compound	space group	case	expt.	method	result
L12 MnNi3	Pm-3m	-	saturation moment per atom 1.1 μB (Cu3Au type, 0 K, ordered state)	r²SCAN	magnetic moment 1.39 μB per atom
Ca2FP	Pmmn	+2% biaxial strain in the (001) plane	-	r²SCAN+D3(BJ)	energy relative to the unstrained cell 5.677 meV/atom; mean in-plane stress, positive in tension 2.100 GPa
MoS3TeV	P3m1	-	-	LDA	density of states within about 0.2 eV of the Fermi level 0.454 states/eV per atom; spin polarisation near the Fermi level -35.05 %; largest spin moment on one atom 0.533 μB
Br2Cl4MoRb2	I4/mmm	-	-	HISS	theoretical band gap 2.23 eV